Calculated properties

formula  symmetry  functional  cell volume per atom [Å³/atom]
CaNiSi2  Cmcm  DFT (PBEsol)  16.8